Simulation summary

At the DFT-PBE level, boron substituting for carbon (BC) (next to 2 Hf and 4 Zr) in HfZr₄C₂N₃ (space group Cm) (site fraction 1/6) shows a density of states within about 0.4 eV of the Fermi level of 0.254 states/eV per atom.

According to DFT-PBEsol, a neutral Ta vacancy (site 2 of 2) in Ta3SnS6 (space group P63/mcm) (40-atom cell) has a density of states within about 0.4 eV of the Fermi level of 0.349 states/eV per atom.

At the DFT-PBEsol level, TiRuSi (space group Pnma) (remark: doubtful: the average over energy may be far from the value at the Fermi level itself, and can even change the other way) shows a density of states within about 0.4 eV of the Fermi level of 0.615 states/eV per atom.

At the DFT-PBE level, HfTa₂NbC₄ (space group Cmmm) shows a density of states within about 0.4 eV of the Fermi level of 0.309 states/eV per atom.

At the rev-vdW-DF2 level, arsenic substituting for silicon (AsSi) (site 1 of 3) in ordered PtNi₃Ge₀.₅Si₁.₅ (space group Pm) (site fraction 1/6) shows a density of states within about 0.4 eV of the Fermi level of 0.344 states/eV per atom.

According to DFT-r2SCAN, an atomically thin sheet of tantalum ditelluride (remark: doubtful) has a density of states within about 0.4 eV of the Fermi level of 0.700 states/eV per atom.

At the vdW-DF-cx level, oxygen substituting for nitrogen (ON) (next to 6 Zr) in HfZr₂N₃ (space group P3̄m1) (16.7% O-doped) shows a density of states within about 0.4 eV of the Fermi level of 0.338 states/eV per atom.

According to DFT-r2SCAN, TiTaC₂ (space group Pmmn) has a density of states within about 0.4 eV of the Fermi level of 0.284 states/eV per atom.